With PBEsol+DMFT, we obtain for a slab cut parallel to the (001) plane of Al₂GeMn (about 8 Å thick (on the ordered crystal's own axes), with Tl for the outermost Al) a highest long-lived on-site d-electron moment in the paramagnetic (PM) phase of 2.496 μ_B and a largest instantaneous d-shell magnetic moment of 2.885 μ_B.
Calculations on tetragonal Cl₃CuRb [I4/mmm] with PBEsol+DMFT yield a highest long-lived on-site d-electron moment in the paramagnetic (PM) phase of 0.031 μ_B and a largest instantaneous d-shell magnetic moment of 0.855 μ_B.
Calculations on tetragonal CoFe₂Ga [P4/mmm] with PBEsol+DMFT yield a highest long-lived on-site d-electron moment in the paramagnetic (PM) phase of 1.839 μ_B and a largest instantaneous d-shell magnetic moment of 2.340 μ_B.
Calculations on orthorhombic Al₅Cu₃Pt₄Ta₂Ti₂ [Fmm2] with PBEsol+DMFT yield a highest long-lived on-site d-electron moment in the paramagnetic (PM) phase of 0.355 μ_B, a largest instantaneous d-shell magnetic moment of 1.635 μ_B and a mass enhancement factor of 1.179.
With PBEsol+DMFT, we obtain for tin at the germanium position in tetragonal AlCoGe [P4/nmm] (1 in 8) a highest long-lived on-site d-electron moment in the paramagnetic (PM) phase of 0.273 μ_B and a largest instantaneous d-shell magnetic moment of 1.354 μ_B.
Calculations on hexagonal Fe₆Ge₂P [P6̄2m] with PBEsol+DMFT yield a highest long-lived on-site d-electron moment in the paramagnetic (PM) phase of 1.869 μ_B, a largest instantaneous d-shell magnetic moment of 2.318 μ_B and a mass enhancement factor of 3.786.
Calculations on W2CrS4Se2 [P3m1] with PBEsol+DMFT yield a highest long-lived on-site d-electron moment in the paramagnetic (PM) phase of 0.065 μ_B and a largest instantaneous d-shell magnetic moment of 2.018 μ_B.
Calculations on a neutral F vacancy in NbGaF6 [P312] (24-atom cell) with PBEsol+DMFT yield a highest long-lived on-site d-electron moment in the paramagnetic (PM) phase of 0.938 μ_B and a largest instantaneous d-shell magnetic moment of 1.392 μ_B.